Calculated properties

Task: estimate the DD-r²SCAN result for Ga-site Pt (PtGa) in β-gallium sesquioxide (on the Ga site with 6 O neighbours at a mean 2.00 Å, net spin 0 μB at charge +1 and 1 μB at charge 0).
Answer: donor level (+/0) above Ev 4.06 eV and donor level (+/0) below Ec 1.48 eV

Task: estimate the r²SCAN+rVV10 result for I adsorbed on clean RuAl(110), coverage 8.0 nm⁻² (1.00 nm² cell) (remark: from a provisional projection; r2SCAN+rVV10's magnetism here may be an artefact).
Answer: ICOHP_avg,before of retained Ru–Al back bonds for surface Ru that ends up bonded to 2 added I -1.94 eV and post-modification mean ICOHP of surviving back bonds to Al at surface Ru bonded to 2 added I -1.68 eV

Q: What does transition-state theory on rev-vdW-DF2//r²SCAN+rVV10 give for the reaction Si-H* + Ge2H6 → Si-GeH3* + GeH4 on Si(100)-(2×1):H with one H per dimer atom (1.18 nm² cell, gas at 10 Pa) (remark: this method missed its lab check on sticking probabilities; with estimated vibrations)?
A: The log10[k(250 °C)/s⁻¹] for the adsorbed precursor state reacting is -7.6.

Task: estimate the LAK on r²SCAN geometries result for a Ga atom (bonded to 4 O at 1.80 to 1.86 Å) in amorphous mixed oxide of indium, gallium and zinc in the atomic proportions 4:2:3 (defect-free, quenched sample 5) (remark: such values missed their lab check; a learned potential made the glass).
Answer: nuclear quadrupole coupling constant C_Q of ⁷¹Ga 10.0 MHz

Q: What does harmonic transition-state theory on RPBE//rev-vdW-DF2 give for CCHC(C)O(a) → CHC(a) + CCO(a) on the ruthenium (10-11) surface?
A: The log10 of the forward rate coefficient in s⁻¹ at 200 °C is 5.4, the log10 of the forward rate coefficient in s⁻¹ at 300 °C is 6.9, the log10 of the forward rate coefficient in s⁻¹ at 400 °C is 7.9 and the log10 of the backward rate constant in site⁻¹ s⁻¹ at 300 °C and unit coverages is 2.0.

Q: What does DD-PBE0 on HSE06 geometries give for N on O's site next to interstitial H in monoclinic ZrO2 in P21/c (charge -1, spin 1/2, on the O site with 3 Zr at a mean 2.09 Å, about C1 symmetry, nucleus: Zr with 7 O at 2.03 to 2.30 Å, 3.97 Å from the atom with the most spin) (remark: not checked against measurements; this charge is never the stable one)?
A: The quadrupolar coupling constant of ⁹¹Zr is -28.5 MHz.

Task: estimate the PBE0-D3(BJ)/SMD//B3LYP-D4 with no outer waters result for the aqueous-phase ligand exchange equilibrium [Bi(H2O)8]³⁺ + NH2OH ⇄ [Bi(NH2OH)(H2O)7]³⁺ + H2O (ligand, in any protonation state: hydroxylamine) (remark: the same calculation in ωB97M-V/SMD missed its lab check; the method's mean absolute error on like measurements is 8.8 log units).
Answer: log₁₀ K_bind (25 °C) 4.0

Task: estimate the r²SCAN+rVV10 result for a CoAl/Hf0.5Zr0.5O2/CoAl capacitor (polar Pca2_1 (001) film, (110) electrodes, short-circuited) (8 cation planes thick, ordered alloy, CsCl-type CoAl strained to fit the film, abrupt single-domain model, polarization counted from cubic fluorite, at the interface that the polarization points away from) (remark: not checked against measurements; the electrode is strained by up to 6.9%).
Answer: interfacial Hf–Co contact density (Hf in the film, Co in the electrode) 5.0 per nm², minimum distance between Hf in the film and Co in the electrode 3.15 Å, average Hf(film)–Co(electrode) bond length 3.17 Å, interfacial Zr–Co contact density (Zr in the film, Co in the electrode) 5.0 per nm², minimum distance between Zr in the film and Co in the electrode 3.21 Å and average Zr(film)–Co(electrode) bond length 3.28 Å

Task: estimate the a collision-limit estimate on PBE0-D3(BJ) result for the gas-phase reaction GaEt3(NCMe) → GaEt3 + MeCN (NCMe: acetonitrile) (remark: not checked against measurements).
Answer: maximum possible log10 k∞ at 200 °C, k∞ in s⁻¹ 12.2

Task: estimate the r²SCAN result for a-InGaZnO4 with interstitial Cl (charge -1, as a chloride ion, with Cl bonded to Zn at 2.48 Å, Zn at 2.55 Å, Zn at 2.57 Å) (remark: a learned potential made the glass).
Answer: highest harmonic LVM wavenumber of the defect in a rigid host 257 cm^-1 and QTAIM charge of that Cl atom -0.70 e

Task: estimate the r²SCAN + Boltzmann transport with a constant mean free path result for La3Ta2N6 in I4/mmm (r2SCAN structure) (remark: this method missed its lab check; so anisotropic that a polycrystal's value can lie far from the mean; numerically unsure, as it hardly conducts in one direction).
Answer: single-band carrier concentration at 295 K from the absolute value of the mean RH 0.221 ×10²² cm⁻³

Task: estimate the r²SCAN+rVV10 result for single Y atom on free-standing monolayer 1H-WS2 with a V_WS6 vacancy complex (one W and its six S neighbours missing) (where it lands, in a periodic sheet of 74 atoms).
Answer: highest occupied molecular orbital (HOMO) energy with respect to the vacuum on the atom's side of the sheet -5.61 eV and E_LUMO vs. vacuum level on the side with the atom -5.16 eV

Q: What does transition-state theory on optB88-vdW//r²SCAN+rVV10 give for SiH3Cl adsorbed on methylated amorphous SiO2 with 2.8 Si-CH3/nm² and 1.4 OH/nm² (model of SiOCH) (1.45 nm² cell, gas at 10 Pa) (remark: not checked against measurements; one patch of a glass that a learned potential made; the slab may have a lower form)?
A: The log10 θeq of the intact molecule at 250 °C, neglecting reactions is -6.3.

Q: What does HSE06 on r²SCAN geometries give for an O atom (bonded to 2 In and 1 Ga; to 3 In and 1 Ga without the defect; 2.47 Å from the defect) at an O vacancy (charge +2; the missing O was bonded to 2 In and 1 Ga; nearest metals In at 2.1 Å, Ga at 2.4 Å, In at 2.8 Å, In at 3.1 Å and In at 3.5 Å) in amorphous In-Ga-O with In:Ga = 3:1 (remark: such values missed their lab check; a learned potential made the glass; includes a lasting rearrangement of the glass)?
A: The ¹⁷O quadrupole coupling C_Q (eQV_zz/h) is 5.74 MHz.

Q: What does optB88-vdW//rev-vdW-DF2 give for the cleavage reaction N2H4(a) → 2 NH2(a) on the NH-covered Rh(111) facet (4.0 NH per square nanometre) (1.01 nm² cell) (remark: the same calculation in rev-vdW-DF2 missed its lab check on clean surfaces' barriers; any barrier to entering the layer is left out)?
A: The energy of the activated complex relative to the reactant in the gas phase is -0.79 eV.

Task: estimate the RPBE result for a Si dangling bond (backed by three Si, a centre of the Pb family) near the interface of Si(110) topped by SiO2 and then HfO2 (0.7 Å into the Si from interface 1, the upper (110) face of Si against SiO2, total charge 0, reaction: Si• + H2 → Si-H + H) (remark: one path at one site in one model; the end was held apart, and is no minimum; a doubtful saddle; no saddle lies above both ends; the same calculation in HSE06 missed its lab check).
Answer: activation energy of the reverse reaction 0.00 eV